Simulation summary

[r2SCAN + spin-orbit coupling] Cu4 P10 Sn1 (space group No. 160) (remark: The undoped crystal's own electrons and holes change the coefficient by 10 μV/K or more up to 10¹⁸ per cm³ at 600 K and up to 10¹⁹ at 900 K, and the second set's often at heavier doping and lower temperature too. Those values, of which some even have their sign reversed, hang on the gap, and on giving electrons and holes the same relaxation time. r2SCAN usually makes a gap too narrow. HSE06 gives these bands a gap of 1.04 eV): intrinsic σ/τ along the a axis at 300 K = 9.1e-06 ×10¹⁸ per Ω m s, intrinsic σ/τ along the a axis at 600 K = 0.014 ×10¹⁸ per Ω m s, intrinsic σ/τ along the a axis at 900 K = 0.26 ×10¹⁸ per Ω m s, c-axis electrical conductivity per relaxation time σ/τ of the undoped material at 300 K = 1.1e-05 ×10¹⁸ per Ω m s, c-axis electrical conductivity per relaxation time σ/τ of the undoped material at 600 K = 0.016 ×10¹⁸ per Ω m s, c-axis electrical conductivity per relaxation time σ/τ of the undoped material at 900 K = 0.26 ×10¹⁸ per Ω m s
[r²SCAN] GaAlP2 (space group I-42d), at 300 K: upper cut-off frequency enclosing 50% of the integrated spectral thermal conductivity κ(ω) = 50 cm-1, upper cut-off frequency enclosing 90% of the integrated spectral thermal conductivity κ(ω) = 134 cm-1
[r²SCAN] Ce1 Li2 P2 (space group No. 164): r.m.s. amplitude of thermal vibration of Li along the c-axis at T = 298 K = 0.115 angstrom, rms displacement of Li perpendicular to c at 298 K = 0.125 angstrom, r.m.s. amplitude of thermal vibration of Ce along the c-axis at T = 298 K = 0.085 angstrom, rms displacement of Ce perpendicular to c at 298 K = 0.071 angstrom, r.m.s. amplitude of thermal vibration of P along the c-axis at T = 298 K = 0.088 angstrom, rms displacement of P perpendicular to c at 298 K = 0.086 angstrom
[r2SCAN+U] B6 Ba7 Cr1 O18 (space group No. 2): one-dimensional rms displacement of Ba atoms at 298 K = 0.101 angstrom, one-dimensional rms displacement of Cr atoms at 298 K = 0.075 angstrom, one-dimensional rms displacement of B atoms at 298 K = 0.089 angstrom, one-dimensional rms displacement of O atoms at 298 K = 0.106 angstrom
[r2SCAN + spin-orbit coupling] Ag2 Cd1 S1 Sn1 Te3 (space group No. 8), free holes (remark: The undoped crystal's own electrons and holes change the coefficient by 10 μV/K or more up to 10¹⁸ per cm³ at 300 K, up to 10¹⁹ at 600 K and up to 10²⁰ at 900 K, and the second set's often at heavier doping and lower temperature too. Those values, of which some even have their sign reversed, hang on the gap, and on giving electrons and holes the same relaxation time. r2SCAN usually makes a gap too narrow. HSE06 gives these bands a gap of 0.57 eV): largest ratio of power factor to scattering time at 300 K = 12 ×10¹⁰ W/(m K² s), largest ratio of power factor to scattering time at 600 K = 31 ×10¹⁰ W/(m K² s), largest ratio of power factor to scattering time at 900 K = 48 ×10¹⁰ W/(m K² s)
[r²SCAN] Ca4Al6O12(SO4) (space group I-4) (remark: signs depend on the cell's orientation): piezoelectric modulus d14 = 7.2 pC/N, piezoelectric modulus d15 = -0.3 pC/N, piezoelectric modulus d31 = -1.0 pC/N, piezoelectric modulus d36 = 8.8 pC/N
[r2SCAN + spin-orbit coupling] CuAu-ordered GaSb0.5As0.5 (remark: The undoped crystal's own electrons and holes change the coefficient by 10 μV/K or more up to 10¹⁹ per cm³ at 600 K and up to 10¹⁹ at 900 K, and the second set's often at heavier doping and lower temperature too. Those values, of which some even have their sign reversed, hang on the gap, and on giving electrons and holes the same relaxation time. r2SCAN usually makes a gap too narrow. HSE06 gives these bands a gap of 0.47 eV): intrinsic σ/τ along the a axis at 300 K = 0.031 ×10¹⁸ per Ω m s, intrinsic σ/τ along the a axis at 600 K = 0.38 ×10¹⁸ per Ω m s, intrinsic σ/τ along the a axis at 900 K = 1.4 ×10¹⁸ per Ω m s, c-axis electrical conductivity per relaxation time σ/τ of the undoped material at 300 K = 0.027 ×10¹⁸ per Ω m s, c-axis electrical conductivity per relaxation time σ/τ of the undoped material at 600 K = 0.35 ×10¹⁸ per Ω m s, c-axis electrical conductivity per relaxation time σ/τ of the undoped material at 900 K = 1.3 ×10¹⁸ per Ω m s
[r²SCAN] Ba1 O2 Pd1 (space group No. 63): r.m.s. amplitude of vibration of oxygen parallel to the a axis at 298 K = 0.130 angstrom, root-mean-square displacement of oxygen atoms along b at 298 K = 0.087 angstrom, r.m.s. amplitude of thermal vibration of O along the c-axis at T = 298 K = 0.081 angstrom